{"compound": "MgSe2", "space_group": "R-3m", "method": "DFT-LDA", "density of states within about 0.2 eV of the Fermi level [states/eV per atom]": 0.120}
{"compound": "CuLi3", "space_group": "Fm-3m", "method": "rMS-RPBEl", "density of states within about 0.2 eV of the Fermi level [states/eV per atom]": 0.368, "mean Fermi velocity [10⁵ m/s]": 7.418}
{"compound": "ZrCo2Zn", "space_group": "Fm-3m", "method": "r²SCAN", "density of states within about 0.2 eV of the Fermi level [states/eV per atom]": 0.242, "mean Fermi velocity [10⁵ m/s]": 3.344}
{"compound": "Cu2O", "space_group": "Fm-3m", "method": "WC", "density of states within about 0.2 eV of the Fermi level [states/eV per atom]": 1.410, "mean Fermi velocity [10⁵ m/s]": 1.102}
{"compound": "TiAl3-type InPd3", "system": "+1.5% uniaxial strain along [110]", "method": "MVS", "density of states within about 0.2 eV of the Fermi level [states/eV per atom]": 0.345, "mean Fermi velocity [10⁵ m/s]": 7.570}
{"compound": "Ir4SrBaGe4", "space_group": "Cmmm", "system": "on the lattice of SrCaIr4Ge4", "method": "GGA-PBEsol", "density of states within about 0.2 eV of the Fermi level [states/eV per atom]": 0.282}
{"compound": "Zr2CuAs3", "space_group": "P-4m2", "method": "WC", "density of states within about 0.2 eV of the Fermi level [states/eV per atom]": 0.399}
{"compound": "ZnZrHf", "space_group": "P6_3/mmc", "method": "GGA-PBEsol", "density of states within about 0.2 eV of the Fermi level [states/eV per atom]": 1.260, "shear modulus (Hill average) [GPa]": 42.45, "Young's modulus (Hill average) [GPa]": 113.0, "elastic constant C11 [GPa]": 168.7, "elastic constant C12 [GPa]": 109.9, "elastic constant C13 [GPa]": 66.48}